hexagonal lithium zinc antimonide (P63mc), (0001) surface plane by r2SCAN+rVV10 -> surface energy γ 0.55 J/m^2